DFT results

- MgAuBi (F-43m): r2SCAN+rVV10 rigidity modulus 23 GPa, Young's modulus of elasticity 62 GPa
- Rh3Sn (Pm-3m): r2SCAN meta-GGA rigidity modulus 73 GPa, Young's modulus of elasticity 197 GPa